First-principles data

KSn2Br5 in I4/mcm by SCAN (remark: doubtful: it includes the strain energy of another functional's geometry) → formation energy -1.23 eV per atom
cubic perovskite BaHfS3 by r2SCAN (remark: doubtful: it includes the strain energy of another functional's geometry) → formation energy -2.13 eV per atom
FeSi2 in P6/mmm, no. 191 by PBEsol (remark: doubtful) → formation energy 0.27 eV per atom [expt.: FeSi2 (Cmce): formation enthalpy -18.6 kcal/mol (298 K)]
ordered Mg0.4Zn0.6O in R3m, no. 160 by PBE → formation energy -1.92 eV per atom
L21-TiNi2Al by PBEsol → formation energy -0.64 eV per atom
ordered Ge1.5Si1.5N4 in R-3m, no. 166 by SevenNet-0 (machine-learned potential) → formation energy -0.42 eV per atom
YPtIn in P-62m, no. 189 by LDA → formation energy -1.06 eV per atom
ordered GaTe0.5Se0.5 in P-3m1, no. 164 by PBEsol+D3(BJ) (remark: doubtful: it includes the strain energy of another functional's geometry) → formation energy -0.34 eV per atom
cubic perovskite BaTiO3 by PBEsol → formation energy -3.22 eV per atom [expt.: BaTiO3 (P4mm): formation enthalpy -1659.8 kJ/mol (298 K)]
Hf3ZrO8 in C222 by LAK → formation energy -3.91 eV per atom
BaSnZr2O6 in Pmm2, no. 25 by PBEsol → formation energy -2.93 eV per atom
La3YTi4O12 in Im-3m, no. 229 by PBEsol → formation energy -3.26 eV per atom
W3Ta in P2/m, no. 10 by RPBE (remark: doubtful: it includes the strain energy of another functional's geometry) → formation energy -0.07 eV per atom
Ca6CoPdTi2O12 in R32, no. 155 by PBEsol (remark: doubtful: a missing or small moment may come from starting with too little spin, or none) → formation energy -2.61 eV per atom
Li6CuCrF12 in R-3 by PBE+U → formation energy -2.89 eV per atom
Li2AgAl in Fm-3m, no. 225 by r2SCAN+rVV10 → formation energy -0.10 eV per atom
In2GaAlO6 in R3, no. 146 by PBE → formation energy -1.94 eV per atom
Ge3Si in Cm by PBE → formation energy 0.01 eV per atom
Au4HfS4 in I-42m, no. 121 by PBE → formation energy -0.30 eV per atom
GdNaInHg in P4/nmm, no. 129 by PBE → formation energy -0.33 eV per atom
PrZn5 in P6/mmm, no. 191 by PBE → formation energy -0.30 eV per atom
EuRe6Fe6 in Immm, no. 71 by PBE+U → formation energy 0.16 eV per atom
MnFe3 in P4/mmm, no. 123 by MACE-MPA-0 (machine-learned potential) → formation energy 0.06 eV per atom
In2Ga2SbBi3 in Pm by PBEsol → formation energy 0.03 eV per atom
Li4LaNbN4 in P2/m, no. 10 by PBE (remark: doubtful: it includes the strain energy of another functional's geometry) → formation energy -0.79 eV per atom
B2AsSb in P3m1 by PBE → formation energy 0.24 eV per atom
K3GdF6 in P2_1/c, no. 14 by PBE+U → formation energy -3.58 eV per atom
TiCoAgAl in P4mm, no. 99 by PBE → formation energy -0.28 eV per atom
WMo3S6Se2 in Pm by r2SCAN+D3(BJ) → formation energy -0.96 eV per atom
TaWO4 in Cmmm, no. 65 by PBE → formation energy -2.17 eV per atom
ordered Ta0.5Nb0.5N in Cm, no. 8 by PW91 (remark: doubtful: it includes the strain energy of another functional's geometry) → formation energy -1.17 eV per atom
D023-ZrGa3 by PBE (remark: doubtful: it includes the strain energy of another functional's geometry) → formation energy -0.50 eV per atom